First-principles data

When a film, in (100) orientation, of Hf2IrCo2 (around 10 Å in thickness, indices relative to the ordered structure's axes, outermost Co exchanged for Ru) is calculated with LDA, the work function Φ is 3.75 eV.

When MgZn5O6 (P-4m2) is calculated with HSE06, the theoretical maximum bandgap in the neighbourhood of the Fermi energy is 2.728 eV and the theoretical HOMO-LUMO gap is 2.728 eV.

When SrMn2Ge2 (I4/mmm) is calculated with r²SCAN, the DOS within ~0.4 eV of E_F is 0.374 states/eV per atom, the degree of spin polarisation around E_F is 3.83 % and the largest on-site spin moment is 4.027 μ_B.

We ran GGA-PBEsol on Ca2Mg3Ga (R-3m) and found that its DOS within ~0.4 eV of E_F is 0.621 states/eV per atom.